DFT results

Formula; Space group; Functional; Smallest HSE06 direct gap between the first and second conduction bands near the band edge (up to 5 eV) [eV]
Sr2(O2)F2; C2/m; HSE06; 1.00
hexagonal YGaO3; P63cm, #185; HSE06; 1.00